a-InGaZnO4, O atom (bonded to 1 Ga and 2 Zn; 3.42 Å from the defect) at interstitial H (charge -1; as a hydroxyl; nearest metals Ga at 2.2 Å, Zn at 2.4 Å, Ga at 2.4 Å, In at 2.9 Å and Ga at 3.0 Å) by HSE06 on r2SCAN geometries (remark: such values missed their lab check; a learned potential made the glass; metals trap two of the electrons, and in HSE06 such forms are almost never as stable as charge +1; includes a lasting rearrangement of the glass) → ¹⁷O quadrupolar coupling constant C_Q 5.54 MHz
clean Si(001)-2×1, with one As atom in the nearest like top site that isn't bonded to the site, reaction SiH4(g) → SiH3* + H* (dissociative adsorption) at the two atoms of one dimer (bare Si and bare Si), 2.36 nm² cell by transition-state theory on rev-vdW-DF2//r2SCAN+rVV10 (remark: r2SCAN+rVV10 missed its lab check on barriers) → log10 k (s⁻¹) for barrier crossing from the adsorbed state, 800 °C 10.4, log10 k (s⁻¹) for barrier crossing from the adsorbed state, 1000 °C 10.7